## H2ZnF4 (space group C2/m)
HSE06+D3(BJ) results
calculated band gap: 6.97 eV

## AlLiSe₄Zn₂ (space group #82), lattice parameters set to LiCd₂AlSe₄ values
HSE06 results
average nearest-neighbour interatomic distance: 2.512 Å
average of the 4 shortest interatomic distances from the Zn site: 2.562 Å